DFT (LDA) predicts that GaInO₃ II has a lowest zone-center optical phonon frequency (negative if imaginary) of 84.94 cm⁻¹, a direction-averaged optical dielectric constant of 4.477 and an isotropically averaged refractive index n(λ → ∞) of 2.116. MACE-MPA-0 (machine-learned potential) gives Cs₄PtNiH₄ (P4/mmm) a lowest zone-center optical phonon frequency (negative if imaginary) of 19.99 cm⁻¹. PET-OMAD-S (machine-learned potential) predicts that AgLiClBr (P3m1) (+1% biaxial strain in the (10-10) plane) has a lowest zone-center optical phonon frequency (negative if imaginary) of 37.76 cm⁻¹. DFT (LDA) gives In₂Cu (Fm3̄m) (+0.8% uniaxial strain along [001]) a lowest zone-center optical phonon frequency (negative if imaginary) of 122.4 cm⁻¹.